Ti(cyclo[CCHCHCHCHCH]) adsorbed on N/Ti-terminated TiN(100); rev-vdW-DF2; closest Ti(ads)–N(surf) contact 1.97 Å; shortest bond between an Ti atom of the adsorbate and an Ti atom of the surface 2.92 Å; closest C(ads)–Ti(surf) contact 2.18 Å; r_max(Ti–C), adsorbate-internal bonds 2.37 Å; length of the longest C-C bond within the adsorbed species 1.46 Å